Q: What does optB86b-vdW give for (NO2)BF4 (P1)?
A: The computed lowest direct bandgap is 2.90 eV.

Q: What does DFT-r2SCAN give for Cs2NaGaP2 (Ibam)?
A: The electronic part of the relative permittivity (ε_el) is 6.14.

Task: estimate the r2SCAN, from the optical spectrum result for Sn₃TaS₂ (R3m) (wavelength: 633, thickness: 10).
Answer: Drude plasma frequency 5.80 eV

Task: estimate the vdW-DF3-opt2 result for Bi₂CdTcO₆ (R3).
Answer: net magnetic moment μ 0.00 μB/atom